DFT results

r²SCAN run on Li4NiZn3 (space group P4/mmm), in the unit cell of Mg4NiZn3 finished: density of electronic states g(E) within roughly 0.2 eV on either side of the Fermi level = 0.429 states/eV per atom
SCAN run on CsMg2Cd2As3 (space group P4mm) finished: calculated direct gap Eg,dir = 1.253 eV
HSE run on SrYAgS2Se (space group Cmcm) finished: lowest optical phonon frequency at Γ (imaginary shown as negative) = 33.82 cm^-1
HISS run on YNiCu (space group P-6m2) (remark: without LO-TO splitting) finished: highest phonon wavenumber at q = 0 (without LO–TO splitting) = 229 cm^-1
r²SCAN+SOC run on Mo2RuAl9 (space group P312) finished: density of electronic states g(E) within roughly 0.4 eV on either side of the Fermi level = 0.369 states/eV per atom
HSE run on W2RuAl (space group Cmmm) finished: volume = 14.8 A^3/atom
PET-OMat-S (machine-learned potential) run on V4InGa (space group C2/m) finished: lowest optical phonon frequency at Γ (imaginary shown as negative) = 116.0 cm^-1
r²SCAN run on RbAlO2 (space group I-42d) finished: hole conductivity effective mass (directional harmonic mean) = 1.825 mₑ